Calculated properties

Formula  Space group  Case  Method  Remark  Result
FeNi2Te4  C2/m  +3% biaxial strain in the (001) plane  GGA-PBEsol  -  V/N 20 Å³/atom
Sr2Pd2Au2SiGe3  #5  -  GGA-PBEsol  -  DOS near E_F (about ±0.4 eV) 0.446 states/eV per atom; polycrystalline shear modulus in the Voigt-Reuss-Hill approximation 34.87 GPa; Hill-averaged Young's modulus 92.48 GPa; highest Gamma-point phonon wavenumber of the calculated cell 301.9 cm⁻¹; excess enthalpy over a mechanical mixture of I-4m2 SrPdAuSi2 and I-4m2 SrPdAuGe2 -2.709 meV/atom; ν_H 0.326
Lu4S4TeSe  #12  -  DFT-LDA  doubtful  directionally averaged hole effective mass (harmonic mean) 0.595 m_e
Ni2Al  #36  external pressure of 10 GPa  r2SCAN-L  -  DOS near E_F (about ±0.2 eV) 0.709 states/eV per atom
TaNbPt2  #12  -  HSE  -  ΔH_f -0.7 eV per atom
B2 CoGa  -  -  PET-OMAD-S (machine-learned potential)  -  polycrystalline shear modulus in the Voigt-Reuss-Hill approximation 61.05 GPa; Hill-averaged Young's modulus 164.7 GPa; stiffness matrix element C11 214.0 GPa; stiffness matrix element C12 165.2 GPa; stiffness matrix element C44 110.9 GPa; ν_H 0.349
BaCaPt2N2  #115  -  GGA-PBEsol  doubtful  ρ(300 K) 6 μΩ·cm
Rb4NaH5  #166  -  HSE  doubtful  m_e* 0.49 m_e
Ti6IrBi  Pm-3  +1% biaxial strain in the (001) plane  vdW-DF  -  DOS near E_F (about ±0.2 eV) 1.149 states/eV per atom
SrCaO4  #5  -  PET-MAD-S 1.6 (machine-learned potential)  -  V/N 14 Å³/atom
Cu3Ti-type Cu3Sn  -  shear strain of +1.5% between the [010] and [100] directions  GGA-PBEsol  -  frequency of the lowest Γ-point optical mode (negative values denote imaginary frequencies) 91.19 cm⁻¹
KRb2Ag3Sb2  #166  -  HLE16  -  directionally averaged hole effective mass (harmonic mean) 1.135 m_e